- Cs2S2O8 (P21/c), negative charge carriers (e⁻): r2SCAN + SOC (remark: The electrons are so heavy that they may hop rather than move in bands, which the calculation assumes) Seebeck coefficient (1e+18 cm⁻³ doping, 900 K) -784 μV K⁻¹, Seebeck coefficient (1e+19 cm⁻³ doping, 900 K) -585 μV K⁻¹, Seebeck coefficient (1e+20 cm⁻³ doping, 900 K) -386 μV K⁻¹, Seebeck coefficient (1e+21 cm⁻³ doping, 900 K) -179 μV K⁻¹